Experimentally, CsInTe2 (I4/mcm) has a band gap of 2.16 eV.
Task: estimate the LC-ωPBE result for the cesium indium telluride CsInTe$_2$ (C2/c) (after r2SCAN+rVV10 structural relaxation).
Answer: calculated energy gap 6.8 eV